First-principles data

Within DFT-r2SCAN, NiZnMg2O4 in Cmmm (remark: not the ground state) is found to have a mean electron mass of 0.93 m_e.
Within optB88-vdW, a neutral arsenic-on-silicon antisite defect (site 1 of 2) in La8Si5As in I-4 (28-atom supercell, elemental reference states) (remark: doubtful: it includes the strain energy of another functional's geometry) is found to have a defect formation energy of -1.72 eV.
Within DFT-r2SCAN, Ag3Cu2Rh4 in Immm is found to have a reflectance at 589 nm of 68.19 %, a refractive index at 589 nm of 2.836, an extinction coefficient at 589 nm of 4.577, a refractive index at 193 nm of 0.905 and an extinction coefficient at 193 nm of 1.668.
Within HISS, the (110) facet of CuRuMo2 in P4mm (4.5 Å thick layer) is found to have a work function of 4.68 eV.
Within mBEEF, Cu3Co7 in P-6m2 is found to have a density of states within about 0.4 eV of the Fermi level of 0.663 states/eV per atom, a spin polarisation near the Fermi level of -58.43 % and a largest spin moment on one atom of 1.814 μB.
Sb substituting for Te (site 1 of 2) in Cd6SSe3Te2 in Pm (1 in 8) was studied in MACE-MPA-0 (machine-learned potential), where its substitution energy equals 1.27 eV.
A neutral Co vacancy (12-fold site) in Zr4Co7Ge3Si3 in R3m (34-atom cell) was studied in r2SCAN+rVV10 (remark: doubtful: the average over energy may be far from the value at the Fermi level itself, and can even change the other way), where its density of states within about 0.4 eV of the Fermi level equals 0.474 states/eV per atom.
Within DFT-r2SCAN, cadmium at the indium position in In2Ru in P4/mmm (1 out of 16) is found to have a density of states within about 0.4 eV of the Fermi level of 0.448 states/eV per atom.
Within rMS-RPBEl, the (001) surface of Zr4N5 in C2/m (20.4 Å film) is found to have a density of states within about 0.2 eV of the Fermi level of 0.195 states/eV per atom.
Within DFT-r2SCAN, PdCo3 in I4/mmm is found to have an energy of formation of 0.03 eV/atom.
ZnCa2Si in Fm-3m was studied in DFT-r2SCAN, where its volume equals 23.5 Å³/atom.
Lithium at the magnesium position in Al3Pt4MgCa2 in P-4m2 (1 out of 4) was studied in SevenNet-l3i5 (machine-learned potential), where its substitution energy equals 0.15 eV.